With r2SCAN+rVV10, we obtain for SnMgAg2Te4 (I-4) a mass density of 5.46 g/cm3, a decomposition energy (negative if stable) of 35 meV/atom and an E_coh of 3.05 eV atom⁻¹.
With r2SCAN meta-GGA, we obtain for Zn3Pt2La3 (Cmcm) a mass density of 8.74 g/cm3, a decomposition energy (negative if stable) of 29 meV/atom, an E_coh of 4.25 eV atom⁻¹ and a density of states at the Fermi level of 0.66 per eV per atom.
Calculations on YCaIO6 (P-31c) with r2SCAN meta-GGA yield a mass density of 4.64 g/cm3, a decomposition energy (negative if stable) of 37 meV/atom and an E_coh of 4.80 eV atom⁻¹.
Calculations on PbCs2Te3 (Pnma) with r2SCAN+rVV10 yield a mass density of 5.53 g/cm3, a decomposition energy (negative if stable) of 53 meV/atom and an E_coh of 2.87 eV atom⁻¹.
With r2SCAN+rVV10, we obtain for 1T-TaSe2 a mass density of 8.46 g/cm3, a decomposition energy (negative if stable) of 32 meV/atom, an E_coh of 5.45 eV atom⁻¹ and a density of states at the Fermi level of 0.53 per eV per atom. In the lab, it shows a density of 8.569 g/cm³ (1T).
With r2SCAN meta-GGA, we obtain for KNa2CuO2 (I4/mmm) a mass density of 3.09 g/cm3 and an E_coh of 3.33 eV atom⁻¹.
Calculations on Mg2Ir5B2As (P4/mbm) with r2SCAN meta-GGA yield a mass density of 14.05 g/cm3, a decomposition energy (negative if stable) of 22 meV/atom, an E_coh of 5.89 eV atom⁻¹ and a density of states at the Fermi level of 0.27 per eV per atom.
Calculations on TaP (I4_1md) with r2SCAN meta-GGA yield a mass density of 11.19 g/cm3, a decomposition energy (negative if stable) of -189 meV/atom, an E_coh of 6.70 eV atom⁻¹ and a density of states at the Fermi level of 0.04 per eV per atom. In the lab, it shows a density of 11.1 g/cm³.